Simulation summary

DFT (PBEsol) predicts that the chromium tungsten silicide Cr6WSi (space group Pm-3) has a heat of formation of -0.05 eV per atom.

PBEsol+D3(BJ) gives the strontium copper germanide SrCu4Ge3 (space group P4/mmm) (remark: doubtful: it includes the strain energy of another functional's geometry) a heat of formation of -0.20 eV per atom.

r2SCAN+SOC gives the barium hafnium zirconium antimonide Ba3HfZr2Sb6 (space group C2/m) a heat of formation of -0.99 eV per atom.

rev-vdW-DF2 gives TaMoS2Te2 (space group P-6m2) a heat of formation of -0.72 eV per atom.

DFT-LDA predicts that Mo4S6TeSe (space group Pm) (remark: doubtful: it includes the strain energy of another functional's geometry) has a heat of formation of -0.95 eV per atom.

DFT (PBEsol) predicts that the Hf-Cr-Pd compound HfCrPd6 (space group P4/mmm) has a heat of formation of -0.47 eV per atom.

HSE06 hybrid DFT gives Ta2ScLuN4O2 (space group Fmm2) (remark: doubtful: it includes the strain energy of another functional's geometry) a heat of formation of -1.87 eV per atom.

rev-vdW-DF2 gives VW3Se3Te5 (space group P3m1) a heat of formation of -0.27 eV per atom.

PET-OMat-S (machine-learned potential) predicts that Ca2IrZnC (space group P4/mmm) has a heat of formation of -0.29 eV per atom.

MACE-MPA-0 (machine-learned potential) predicts that Ca3Al3Sn2NbO14 (space group P321) has a heat of formation of -2.70 eV per atom.

DFT-LDA gives the strontium magnesium palladium antimonide Sr2MgPd4Sb3 (space group P-4m2) (remark: doubtful: it includes the strain energy of another functional's geometry) a heat of formation of -0.82 eV per atom.

r2SCAN meta-GGA predicts that the Y-Li-In compound Y5LiIn4 (space group P4/mmm) has a heat of formation of -0.50 eV per atom.

MACE-MPA-0 (machine-learned potential) gives Ti2NbSi2C5 (space group P3m1) a heat of formation of -0.05 eV per atom.

r2SCAN meta-GGA gives the W-Ir-Rh-Al compound W4IrRhAl6 (space group P-3m1) a heat of formation of -0.38 eV per atom.

vdW-DF-cx gives the lead manganese molybdenum oxide Pb2MnMoO6 (space group I4/m) (remark: doubtful: it includes the strain energy of another functional's geometry) a heat of formation of -1.72 eV per atom.

PBEsol+D3 predicts that In2Te2S3 (space group C2/m) (remark: doubtful: it relaxed to a cell whose proportions differ from the given one's by over 8%) has a heat of formation of -0.36 eV per atom.

DFT (PBEsol) gives the cadmium zinc sulfide Cd3ZnS4 (space group C2/m) a heat of formation of -0.52 eV per atom.

r2SCAN meta-GGA predicts that the Ti-Ir-Co-Pt compound TiIrCoPt (space group F-43m) has a heat of formation of -0.33 eV per atom.

HSE06 hybrid DFT gives the cesium lead cobalt hydride CsPbCoH6 (space group Cm) (remark: doubtful: it includes the strain energy of another functional's geometry) a heat of formation of -0.03 eV per atom.

rev-vdW-DF2 gives TiSn2Te6 (space group R-3) (R3 order with 33% unlike pairs) a heat of formation of -0.29 eV per atom.

RPA@r2SCAN gives TiSiO4 (space group Cmmm) a heat of formation of -2.99 eV per atom.

DFT (PBEsol) predicts that the zinc gallium oxide ZnGa2O4 (space group Cmcm) has a heat of formation of -1.73 eV per atom.

TPSS predicts that the Ti-Fe-Pd compound Ti3Fe2Pd (space group P4/mmm) (remark: doubtful: it includes the strain energy of another functional's geometry) has a heat of formation of -0.45 eV per atom.

RPA@PBEsol predicts that the titanium silicide Ti3Si (space group Fm-3m) (remark: doubtful: it includes the strain energy of another functional's geometry) has a heat of formation of -0.25 eV per atom.